Calculated properties

Pt8Ag in I4/mmm, using the Pt8Cu cell parameters / PBEsol / min. optical phonon freq. at Γ (imag. as negative) 107.5 cm^-1
MnRuRhGe in F-43m / HSE06 / min. optical phonon freq. at Γ (imag. as negative) 194.7 cm^-1
TiW2MoSi8 in Pmmm / PBEsol / min. optical phonon freq. at Γ (imag. as negative) 151.5 cm^-1 / total EPC strength λ 0.192 / electronic mean free path at T = 300 K 12.89 nm
chalcopyrite CuAlS2 in I-42d / LDA / min. optical phonon freq. at Γ (imag. as negative) 84.11 cm^-1
Zr3VC2N2 in P-6m2 / PET-OMAD-S (machine-learned potential) / min. optical phonon freq. at Γ (imag. as negative) 127.7 cm^-1
Ir2CuAl in Fm-3m / HSE06 / min. optical phonon freq. at Γ (imag. as negative) 139.0 cm^-1
BaIr2Cu in R3m, (0001) in-plane biaxial strain of -1.2% / r2SCAN / min. optical phonon freq. at Γ (imag. as negative) 51.76 cm^-1
Ag5Ge in C2/m / PET-OMat-S (machine-learned potential) / min. optical phonon freq. at Γ (imag. as negative) 57.89 cm^-1
B1 ScS, +1.2% axial strain in the [110] direction / r2SCAN / min. optical phonon freq. at Γ (imag. as negative) 309.8 cm^-1
Ca4Bi6O13 in Amm2 / PBEsol / min. optical phonon freq. at Γ (imag. as negative) 48.28 cm^-1 / average electronic part of the relative permittivity 5.619 / polarization-averaged long-wavelength refractive index 2.370
MnGa2Se4 in I-4, -3.6% biaxial strain in the (001) plane / PBEsol / min. optical phonon freq. at Γ (imag. as negative) 67.63 cm^-1
InSn in P4/mmm, pressure: 1 GPa / MACE-MPA-0 (machine-learned potential) (remark: doubtful: it relaxed to a cell whose proportions differ from the given one's by over 8%) / min. optical phonon freq. at Γ (imag. as negative) 34.08 cm^-1
2H-NbSe2 in P63/mmc / GFN1-xTB (tight binding) / min. optical phonon freq. at Γ (imag. as negative) -32.66 cm^-1
MgHg2SeTe2 in P3m1 / PET-OMat-S (machine-learned potential) / min. optical phonon freq. at Γ (imag. as negative) 16.18 cm^-1 / average lattice thermal conductivity at 300 K 1.014 W m-1 K-1 / lattice thermal conductivity perpendicular to the c axis at 300 K 1.160 W m-1 K-1 / κL along the c axis at 300 K 0.722 W m-1 K-1 / average lattice thermal conductivity of the isotopically pure crystal at 300 K 1.018 W m-1 K-1
HgZn3Se3Te in P3m1 / PET-OMat-S (machine-learned potential) / min. optical phonon freq. at Γ (imag. as negative) 22.92 cm^-1
anatase TiO2, ε = +1.6% along [001], all other strain components zero / Buckingham (force field) / min. optical phonon freq. at Γ (imag. as negative) 223.0 cm^-1
GaAl4Sb5 in I-4m2 / PBEsol / min. optical phonon freq. at Γ (imag. as negative) 46.59 cm^-1
Ir2Al2Ge in P-3m1 / r2SCAN / min. optical phonon freq. at Γ (imag. as negative) 121.1 cm^-1
W2RuPt in I4/mmm / PBEsol / min. optical phonon freq. at Γ (imag. as negative) 129.3 cm^-1 / phonon resistivity ρph perpendicular to c at T = 300 K 8.758 micro-ohm cm / e-ph resistivity at 300 K (I ∥ c) 11.05 micro-ohm cm / total EPC strength λ 0.364 / electronic mean free path at T = 300 K 11.32 nm
Ba2Au2Sn in Immm / r2SCAN / min. optical phonon freq. at Γ (imag. as negative) 52.43 cm^-1
W2SnS3Se3 in Cm, (001) in-plane biaxial strain of -1.6% / PET-OMat-S+D3(BJ) (machine-learned potential) / min. optical phonon freq. at Γ (imag. as negative) 60.12 cm^-1
MgPb3SnS5 in R3m, ε = -3.6% along [0001], all other strain components zero / PET-OMAD-S (machine-learned potential) / min. optical phonon freq. at Γ (imag. as negative) 38.67 cm^-1
Rh2Pt in Immm / MACE-MPA-0 (machine-learned potential) / min. optical phonon freq. at Γ (imag. as negative) 116.4 cm^-1
Mg2CdHgZn2Te6 in P2 / PET-OMat-S (machine-learned potential) / min. optical phonon freq. at Γ (imag. as negative) 11.47 cm^-1
SnGe5N8 in F-43m, (001) in-plane biaxial strain of -1.6% / r2SCAN / min. optical phonon freq. at Γ (imag. as negative) 150.4 cm^-1 / average lattice thermal conductivity at 300 K 34.27 W m-1 K-1 / lattice thermal conductivity perpendicular to the c axis at 300 K 33.94 W m-1 K-1 / κL along the c axis at 300 K 34.92 W m-1 K-1 / average lattice thermal conductivity of the isotopically pure crystal at 300 K 36.11 W m-1 K-1
SrMn2Sb2 in P-3m1, (0001) in-plane biaxial strain of -2% / r2SCAN (remark: not the ground state; doubtful: it relaxed to a cell whose proportions differ from the given one's by over 8%) / min. optical phonon freq. at Γ (imag. as negative) 64.78 cm^-1
PbSnTe2 in R3m / r2SCAN / min. optical phonon freq. at Γ (imag. as negative) 39.46 cm^-1
CdHg2S3 in Cc / PBEsol / min. optical phonon freq. at Γ (imag. as negative) 24.94 cm^-1
Ti2InC MAX phase, -2.25% axial strain in the [0001] direction / PBEsol / min. optical phonon freq. at Γ (imag. as negative) 72.29 cm^-1
Hg3GeO4 in P1 / SevenNet-l3i5+D3(BJ) (machine-learned potential) / min. optical phonon freq. at Γ (imag. as negative) 38.58 cm^-1
W2CuCS2 in P3m1 / PET-OMAD-S (machine-learned potential) / min. optical phonon freq. at Γ (imag. as negative) 86.40 cm^-1
Al3As2Sb in P3m1 / LDA / min. optical phonon freq. at Γ (imag. as negative) 51.63 cm^-1